Simulation summary

Compound; Space group; Theory; Remark; E_form [eV/atom]
Y4IrNi3; I4/mmm, No. 139; mBEEF; doubtful: it includes the strain energy of another functional's geometry; -0.50